Computed values

According to DFT (r2SCAN), VRe in No. 74 (using the VCr cell parameters) has a bulk elastic modulus of 491 GPa. According to DFT (PBEsol), Sn<sub>3</sub>S in No. 25 (biaxially strained by +2% in the (001) plane) (remark: doubtful: the k-mesh, or the interpolation on it, may be too coarse) has a mean density of states in a window of roughly ±0.2 eV centred on E<sub>F</sub> of 0.417 states/eV per atom and a mean magnitude of the group velocity on the Fermi surface of 6.998 10⁵ m/s. At the DFT (r2SCAN) level, ordered In<sub>0.5</sub>Ga<sub>0.5</sub>Se in No. 166 shows a mean density of states in a window of roughly ±0.4 eV centred on E<sub>F</sub> of 0.213 states/eV per atom and an energy relative to the ordered P4/mmm structure of -17.15 meV atom⁻¹. According to DFT (PBEsol), TaCo<sub>2</sub> in No. 227 has a unit cell dimension a of 6.643 Å, a ρ of 13.54 g cm⁻³, a mean nearest-neighbor separation of 2.484 Å, a shortest Ta nearest-neighbour distance of 2.754 Å and a d<sub>max</sub> from Ta to its first coordination shell of 2.877 Å. Measurements on it find a = 6.752 Å (C15). Measurements on TaCo2 (α, MgZn2 type, P63/mmc) find a density of 12.73 g/cm³ (X-ray density, X-ray diffraction).